[DD-PBE0 + transition-state theory with r2SCAN prefactors] low-density amorphous InGaZnO4 (mass density 5.24 g/cm³) containing an F_i defect, per-site values, averaged (remark: a learned potential made the glass; not checked against measurements; a lower hop is often missed; one hop doesn't show how mobile it is): decimal logarithm of the per-second rate for F hopping to another site over the lowest barrier, charge -1, at 100 °C = 0.0, decimal logarithm of the per-second rate for F hopping to another site over the lowest barrier, charge -1, at 250 °C = 3.6, decimal logarithm of the per-second rate for F hopping to another site over the lowest barrier, charge -1, at 400 °C = 5.6